Calculated properties

Calculations on the reaction O-H* + Mo(MeCp)(CO)2(NO) → O-Mo(CO)2(NO)* + MeCpH (Mo(MeCp)(CO)2(NO) = dicarbonyl(methylcyclopentadienyl)(nitrosyl)molybdenum) on (0001) surface of β-Si3N4 with 6.0 OH and 6.0 NH groups per square nanometre (1.50 nm² cell, gas at 10 Pa) with transition-state theory on ωB97M-V//r²SCAN+rVV10 (remark: r2SCAN+rVV10 missed its lab check on sticking probabilities; a higher saddle may lie on the way; an unconfirmed saddle; the slab has a lower form) yield a Arrhenius activation energy of the reaction from the adsorbed state (250 °C) of 1.71 eV, a log10 of the rate constant of the reaction from the adsorbed state in s⁻¹ (250 °C) of -4.4 and a log10 of the reaction probability per collision (250 °C) of -14.8.
With transition-state theory on HSE06-D3(BJ)//r²SCAN+rVV10, we obtain for the reaction O-H* + MoO2Cl2 → O-MoO2Cl* + HCl at a full inhibitor layer of 1,2,4-triazole (bound by triazole + OH* → C2H2N3* + H2O; 2.7 per nm²), less one molecule per cell, on a-Al2O3 (7.2 OH/nm²) (1.11 nm² cell, gas at 10 Pa) (remark: not checked against measurements; one patch of a glass that a learned potential made; the slab has a lower form; with estimated vibrations) a Arrhenius activation energy of the reaction from the adsorbed state (400 °C) of 0.71 eV, a log10 of the rate constant of the reaction from the adsorbed state in s⁻¹ (400 °C) of 7.9 and a log10 of the reaction probability per collision (400 °C) of 0.0.
Calculations on the reaction HfCl4 → HfCl3* + Cl* on clean Ru(0001) surface (1.01 nm² cell, gas at 10 Pa) with transition-state theory on optB88-vdW//r²SCAN+rVV10 (remark: r2SCAN+rVV10 missed its lab check on sticking probabilities; the saddle may be that of another motion) yield a Arrhenius activation energy of the reaction from the adsorbed state (250 °C) of 0.13 eV, a log10 of the rate constant of the reaction from the adsorbed state in s⁻¹ (250 °C) of 11.4, a log10 of the reverse rate constant in s⁻¹ (250 °C) of 11.8 and a log10 of the forward rate per site in s⁻¹, ignoring the reverse reaction (250 °C) of 4.1.
With transition-state theory on r²SCAN+rVV10, we obtain for the reaction W(CO)6 → W(CO)5* + CO on a-SiO2 (4.1 OH/nm²) (1.45 nm² cell, gas at 10 Pa) (remark: this method missed its lab check on sticking probabilities; one patch of a glass that a learned potential made; the slab has a lower form) a Arrhenius activation energy of the reaction from the adsorbed state (250 °C) of 1.33 eV, a log10 of the prefactor of the reaction from the adsorbed state in s⁻¹ (250 °C) of 13.2, a log10 of the rate constant of the reaction from the adsorbed state in s⁻¹ (250 °C) of 0.4, a log10 of the reverse rate constant in s⁻¹ (250 °C) of 8.8 and a log10 of the reaction probability per collision (250 °C) of -11.0.
With transition-state theory on rev-vdW-DF2//r²SCAN+rVV10, we obtain for the reaction HfCp(NMe2)3 → C11H22HfN3* + H* (by C-H scission; HfCp(NMe2)3 = (cyclopentadienyl)tris(dimethylamido)hafnium) at a full inhibitor layer of isopropanol (bound by iPrOH → C3H7O* + ½ H2; 4.0 per nm²) on clean W(110) surface (1.48 nm² cell, gas at 10 Pa) (remark: not checked against measurements; the top may be a constrained point on the way into the layer; with estimated vibrations) a Arrhenius activation energy of the reaction from the adsorbed state (250 °C) of 1.85 eV, a log10 of the rate constant of the reaction from the adsorbed state in s⁻¹ (250 °C) of -9.7, a log10 of the reverse rate constant in s⁻¹ (250 °C) of 8.0 and a log10 of the reaction probability per collision (250 °C) of -23.5.